Relaxed structures from a DFT study of the reaction SiH3CH3* → SiH2CH3* + H* on Ru/Si-terminated CsCl-type RuSi(110) precovered with 7.2 Cl per nm²

They can include metastable forms and reference structures, such as a clean host or a free molecule. Learned potentials proposed many of the starting structures, and made any amorphous part.

A slab (Cl7Ru32Si32), relaxed in rev-vdW-DF2 with the first 32 atoms held:
71
Lattice="10.1525 0 0 -3.3842 9.5719 0 0 0 22.5" pbc="T T F"
Ru 0.846 1.196 6
Si 3.384 1.196 6
Ru 5.922 1.196 6
Si 8.46 1.196 6
Si 0 3.59 6
Ru 2.538 3.59 6
Si 5.076 3.59 6
Ru 7.614 3.59 6
Ru -0.846 5.982 6
Si 1.692 5.982 6
Ru 4.23 5.982 6
Si 6.768 5.982 6
Si -1.692 8.375 6
Ru 0.846 8.375 6
Si 3.384 8.375 6
Ru 5.922 8.375 6
Si 0 0 8.072
Ru 2.538 0 8.072
Si 5.076 0 8.072
Ru 7.614 0 8.072
Ru -0.846 2.393 8.072
Si 1.692 2.393 8.072
Ru 4.23 2.393 8.072
Si 6.768 2.393 8.072
Si -1.692 4.786 8.072
Ru 0.846 4.786 8.072
Si 3.384 4.786 8.072
Ru 5.922 4.786 8.072
Ru -2.538 7.179 8.072
Si 0 7.179 8.072
Ru 2.538 7.179 8.072
Si 5.076 7.179 8.072
Ru 5.936 1.248 10.037
Ru 4.233 5.997 10.032
Ru 0.859 8.382 10.031
Ru 5.967 8.405 10.037
Ru 0.885 1.218 10.097
Si 8.443 1.172 10.15
Ru 2.527 3.627 10.095
Ru 7.622 3.634 10.097
Ru -0.807 5.985 10.095
Si 3.429 1.2 10.197
Si -0.012 3.573 10.187
Si 5.058 3.625 10.176
Si 1.699 5.992 10.218
Si 6.757 6.025 10.198
Si 3.357 8.337 10.178
Si -1.653 8.37 10.175
Ru 9.25 2.313 12.097
Ru 4.304 2.423 12.133
Ru 5.874 4.883 12.095
Ru -2.536 7.26 12.134
Ru 4.167 9.483 12.098
Ru -0.739 9.56 12.093
Si 6.743 2.279 12.159
Ru 0.789 4.706 12.219
Ru 2.511 7.141 12.18
Si 6.672 9.512 12.156
Si 1.649 2.317 12.289
Si 8.402 4.719 12.29
Si 3.37 4.768 12.443
Si -0.011 7.162 12.44
Si 5.069 7.137 12.729
Si 1.654 9.55 12.735
Cl 1.689 1.134 14.252
Cl 3.875 3.616 14.349
Cl 7.274 4.366 14.254
Cl -1.267 7.251 14.347
Cl 0.628 4.478 14.559
Cl 4.854 7.337 14.827
Cl 1.903 9.421 14.833
